Computed values

GaN:Sn (P6_3mc, N_Sn = 6.1×10²⁰ cm⁻³, substitutional on 1.39% of the N sublattice), periodic array of neutral dopants, at the undoped r2SCAN lattice, no spin-orbit coupling by TASK on r2SCAN geometries (remark: not checked against measurements) => computed mean energy of the second-lowest minority-spin Sn p level in the gap (above the valence band edge) 1.76 eV, computed bottom of the second-lowest minority-spin Sn p level in the gap (above the valence band edge) 1.69 eV, computed top of the second-lowest minority-spin Sn p level in the gap (above the valence band edge) 1.82 eV, filling of the second-lowest minority-spin Sn p level in the gap 50 %, share on Sn of the second-lowest minority-spin Sn p level in the gap 36 %